{"compound": "LaAu₂GeSb", "space_group": "P4/nmm", "method": "WC", "V/N [Å3/atom]": 23.0}
{"compound": "Pb₂H₃Cl", "space_group": "P3̄m1", "system": "in the unit cell of Pb₂H₃Br", "method": "DFT-r2SCAN", "computed E_gap [eV]": 0.38}